## Ta(NH)Br2 adsorbed on N-terminated ε-TaN(10-11)
rev-vdW-DF2 results
nearest-neighbour Ta_ads–N_surf distance: 2.11 Å
shortest Ta(adsorbate)–Ta(surface) bond length: 2.75 Å
nearest-neighbour Br_ads–Ta_surf distance: 2.71 Å
nearest-neighbour N_ads–Ta_surf distance: 2.17 Å
longest Ta–Br bond in the adsorbed species: 2.58 Å
d_Ta–N of the adsorbed species: 2.02 Å

## Ta(NMe2)5 adsorbed on bare TiN(100), coverage 0.86 per nm², intact
vdW-DF2 results
shortest interfacial Ta-N bond, adsorbate Ta to substrate N: 2.28 Å